Simulation summary

Calculations on the tetragonal Bi1 Mn1 O6 Sn1(1 0 0) surface in P4_2nm (O termination above 2 O, BiMnSn, 2 O, O, O and 2 O) with DFT-r2SCAN yield a γ_surf of 0.96 J/m^2. With r²SCAN+U, we obtain for rhombohedral Ni1 O6 Sr4 in R-3c an E_hull of 18 meV atom⁻¹ and a density of 5.36 g/cm3. Calculations on oxygen-vacancy-assisted migration of oxygen-site carbon in θ-aluminum oxide (q=0) with DFT-r2SCAN (remark: r2SCAN's barrier changed by +0.39 eV from the smaller supercell to the larger, so it may not be converged in the cell's size; this method missed its lab check) yield an activation energy for migration along [0 1 0] of 3.39 eV. Calculations on a zirconium-for-lanthanum substitution in tetragonal Cu2 La2 O2 S1 Te1 in P4mm (site 1b at 0.5 0.5 0.27) with r²SCAN with HSE06 band edges yield a N_unpaired (q = +1) of 0.00 and a N_unpaired (q = 0) of 1.